DFT results

1. subsurface interstitial B under the Mo/Si-terminated tetragonal MoSi2(110) surface, 1.9 B atoms/nm², most stable site 2.15 to 4.3 Å deep: rev-vdW-DF2 vibrational frequency of B in the fixed host (lowest of three modes) 460 cm⁻¹, vibrational frequency of B in the fixed host (middle of three modes) 659 cm⁻¹, vibrational frequency of B in the fixed host (highest of three modes) 680 cm⁻¹
2. atomic B on the Si/Ti-terminated C54-TiSi2(131) surface, axes a < b < c, 1.4 B atoms/nm², most stable site: rev-vdW-DF2 vibrational frequency of B in the fixed host (lowest of three modes) 314 cm⁻¹, vibrational frequency of B in the fixed host (middle of three modes) 485 cm⁻¹, vibrational frequency of B in the fixed host (highest of three modes) 591 cm⁻¹